YWN3(001) surface (Cmcm), 6.0-Å-thick slab
functional: HSE06
E_surf: 1.03 J/m^2

ordered InP0.25As0.75(110) surface (Pmn21), 8.3-Å-thick slab
functional: r2SCAN+SOC
calculated lowest direct bandgap: 1.022 eV

Sc2HfP2 (P4/mbm)
functional: MACE-MPA-0 (machine-learned potential)
cell volume per atom: 17.6 A^3/atom

TiNb2Ga2(101) surface (P4/mbm), 12.4-Å-thick slab
functional: HSE06
calculated bandgap energy: 0.00 eV

ilmenite-type magnesium metagermanate (R-3), substitutional W impurity at the Ge site (W_Ge), 1-in-8 replacement
functional: vdW-DF-cx
remark: doubtful: it includes the strain energy of another functional's geometry
ΔE_sub: 0.97 eV

GaAlBAs3(010) surface (Cm), 5.6-Å-thick slab
functional: HLE17
ionization potential: 6.37 eV

Sc4CoPd2Zn(10-10) surface (R-3m), 4.0-Å-thick slab
functional: mBEEF
remark: doubtful: it includes the strain energy of another functional's geometry
E_surf: 1.47 J/m^2

CV2, (110)-oriented slab, thickness ≈ 7 Å, Mo substituted for the outermost V
functional: PBEsol
mean nearest-neighbour distance: 1.964 angstrom
thickness t measured between outermost atomic centres: 5.969 angstrom
distance from a substituent to the closest unsubstituted atom of the slab: 1.948 angstrom